Simulation summary

Crystal; Case; Method; Nuclear quadrupole coupling constant (NQCC) of gallium-69 [MHz]; η_EFG; Atomic spin population (Voronoi partitioning) [electrons]; s contribution to the site's PAW-sphere spin magnetisation [electrons]; l = 1 component of the spin population in the atom's PAW sphere [electrons]; N_d↑ − N_d↓ in the atom's PAW sphere [electrons]
GaN (gallium nitride); Zn dopant on a Ga site adjacent to a Be dopant on a Ga site (Zn_Ga–Be_Ga), charge -1, spin 1/2, about C1 symmetry, nucleus: Ga with 4 N at 1.94 to 1.95 Å, 1.95 Å from the atom with the most spin; HSE06; 6.54; 0.80; -0.005; -0.006; -0.010; 0.009